Simulation summary

Calculations on Fe3B (iron boride) (Cmcm, #63) with r2SCAN meta-GGA yield a max. atomic moment of 2.74 μB, a saturation magnetisation μ_0M_s of 2.13 T, a modulus of the electron spin polarization P(EF) of 15 % and an energetic preference for ferromagnetism over the lowest-lying alternative ordering of 131 meV per magnetic atom. In the lab, Fe3B (phase not stated) shows a saturation magnetisation of 1.558 T (293 K).

With r2SCAN+rVV10, we obtain for AgMgGaTe3 (Cm) a ρ of 5.17 g/cm³, an E_compound − E_competing phases of 31 meV/atom and an E_coh of 3.10 eV per atom.